Crystal, Space group, System, Functional, Remark, Result
orthorhombic Al₂BaIn₂, "Imm2, #44", -, PET-OMat-S (machine-learned potential), without LO-TO splitting, highest Γ-point phonon frequency 260 cm^-1
orthorhombic MoSe₄V, "Cmmm, #65", -, PBE, -, E_f -0.4 eV per atom
HfTiO4, P-4m2, -, PBE, without LO-TO splitting, highest Γ-point phonon frequency 676 cm^-1
tetragonal AlGa₂P₃, "I4̄m2, #119", -, PW91, doubtful: it includes the strain energy of another functional's geometry, E_f -0.5 eV per atom
TiSn2S3Se3, P3m1, -2.4% uniaxial strain along [1-100], PBE+D3(BJ), doubtful: the gap is so narrow that the bands may be crossed or inverted, "theoretical direct gap Eg,dir 0.287 eV"
hexagonal MoTe₈W₃, "P6̄m2, #187", biaxially strained by -3% in the (0001) plane, rev-vdW-DF2, -, CBM effective mass 0.39 m_e
Si8C7Ge, P3m1, at 4 GPa, rev-vdW-DF2, -, dilatation ΔV/V -3.372 %
tetragonal InN₄Sc₂Y, "I4̄m2, #119", -0.8% uniaxial deformation along [110], PBEsol, -, average strain perpendicular to the loading direction 0.178 %